DFT results

Task: estimate the LAK on r2SCAN geometries result for Si$_{3}$Ge (space group P-4m2) in which S replaces 2.08% of the Si atoms (7.5×10²⁰ cm⁻³) (ordered alloy, periodic array of neutral dopants, site beside 2 Si and 2 Ge, at the undoped r2SCAN lattice, site symmetry mm2, no spin-orbit coupling) (remark: not checked against measurements; another form is close in energy, and other methods may prefer it; its carriers are neither clearly free nor bound).
Answer: dopant-induced VB edge shift (host-core reference) -0.102 eV, spectral weight P$_{Km}$(k) of the valence band edge state 95 %, percentage contribution of sulfur to the valence band maximum (VBM) 1.8 %, E$_{C}$(doped) − E$_{C}$(undoped) with the host cores aligned -0.086 eV, unfolded spectral weight of the conduction band minimum 91 % and S character of the CBM 4.1 %

Q: What does HSE06 on r2SCAN+rVV10 geometries give for γ-InSe (R3m) doped with Si on 6.25% of the In sites (1.1×10²¹ cm⁻³) (bulk layered crystal, periodic array of neutral dopants, site beside 3 Se and 1 In (in its layer's upper half, along z), at the undoped r2SCAN+rVV10 lattice, site symmetry 3m, no spin-orbit coupling) (remark: not checked against measurements; another form is close in energy, and other methods may prefer it)?
A: The dopant-induced VB edge shift (host-core reference) is -0.090 eV, the spectral weight P$_{Km}$(k) of the valence band edge state is 96 %, the percentage contribution of silicon to the valence band maximum (VBM) is 0.9 %, the E$_{C}$(doped) − E$_{C}$(undoped) with the host cores aligned is -0.432 eV, the unfolded spectral weight of the conduction band minimum is 63 % and the Si character of the CBM is 12 %.

Task: estimate the TASK on r2SCAN geometries result for GaN (hexagonal, P63mc) with 6.25% Hf occupancy on the Ga site (2.7×10²¹ cm⁻³) (periodic array of neutral dopants, at the undoped r2SCAN lattice, no spin-orbit coupling) (remark: not checked against measurements).
Answer: dopant-induced VB edge shift (host-core reference) -0.126 eV, spectral weight P$_{Km}$(k) of the valence band edge state 82 %, percentage contribution of hafnium to the valence band maximum (VBM) 0.5 %, E$_{C}$(doped) − E$_{C}$(undoped) with the host cores aligned -0.119 eV, unfolded spectral weight of the conduction band minimum 97 % and Hf character of the CBM 1.1 %

Task: estimate the TASK on r2SCAN geometries result for InSb:Be (F-43m, N_Be = 2.3×10²⁰ cm⁻³, 1.56% of In sites) (periodic array of neutral dopants, at the undoped r2SCAN+rVV10 lattice, no spin-orbit coupling) (remark: not checked against measurements).
Answer: dopant-induced VB edge shift (host-core reference) 0.017 eV, spectral weight P$_{Km}$(k) of the valence band edge state 99 %, percentage contribution of beryllium to the valence band maximum (VBM) 0.1 %, E$_{C}$(doped) − E$_{C}$(undoped) with the host cores aligned 0.032 eV, unfolded spectral weight of the conduction band minimum 100 % and Be character of the CBM 0.5 %

Q: What does r2SCAN give for Tl-doped 3C-SiC (F-43m, 7.6×10²⁰ cm⁻³, 1.56% of C sites substituted) (periodic array of neutral dopants, at the undoped r2SCAN lattice, no spin-orbit coupling) (remark: not checked against measurements; its carriers are neither clearly free nor bound)?
A: The dopant-induced VB edge shift (host-core reference) is -0.112 eV, the spectral weight P$_{Km}$(k) of the valence band edge state is 88 %, the percentage contribution of thallium to the valence band maximum (VBM) is 0.6 %, the minority-spin VBM minus majority-spin VBM is 0.008 eV, the E$_{C}$(doped) − E$_{C}$(undoped) with the host cores aligned is -0.002 eV and the unfolded spectral weight of the conduction band minimum is 96 %.

Q: What does LAK on r2SCAN+rVV10 geometries give for Ta-doped HfS$_{2}$ (P3̅m1), 2.08% Ta_Hf, 3.1×10²⁰ cm⁻³ (bulk layered crystal, periodic array of neutral dopants, at the undoped r2SCAN+rVV10 lattice, no spin-orbit coupling) (remark: not checked against measurements; its carriers are neither clearly free nor bound)?
A: The dopant-induced VB edge shift (host-core reference) is -0.007 eV, the spectral weight P$_{Km}$(k) of the valence band edge state is 100 %, the percentage contribution of tantalum to the valence band maximum (VBM) is 0.0 % and the minority-spin VBM minus majority-spin VBM is 0.001 eV.

Q: What does r2SCAN give for Si$_{3}$Ge (space group P-4m2) in which B replaces 1.04% of the Si atoms (3.8×10²⁰ cm⁻³) (ordered alloy, periodic array of neutral dopants, site beside 4 Si, at the undoped r2SCAN lattice, site symmetry -42m, no spin-orbit coupling) (remark: not checked against measurements; another form is close in energy, and other methods may prefer it)?
A: The dopant-induced VB edge shift (host-core reference) is 0.043 eV, the spectral weight P$_{Km}$(k) of the valence band edge state is 99 %, the percentage contribution of boron to the valence band maximum (VBM) is 1.1 %, the E$_{C}$(doped) − E$_{C}$(undoped) with the host cores aligned is 0.015 eV, the unfolded spectral weight of the conduction band minimum is 100 % and the B character of the CBM is 0.0 %.

Q: What does TASK on r2SCAN geometries give for BP (F-43m) with Be on 6.25% of the B sites (2.7×10²¹ cm⁻³) (periodic array of neutral dopants, at the undoped r2SCAN lattice, no spin-orbit coupling) (remark: not checked against measurements)?
A: The dopant-induced VB edge shift (host-core reference) is 0.281 eV, the spectral weight P$_{Km}$(k) of the valence band edge state is 93 %, the percentage contribution of beryllium to the valence band maximum (VBM) is 4.2 %, the E$_{C}$(doped) − E$_{C}$(undoped) with the host cores aligned is 0.190 eV, the unfolded spectral weight of the conduction band minimum is 97 % and the Be character of the CBM is 1.6 %.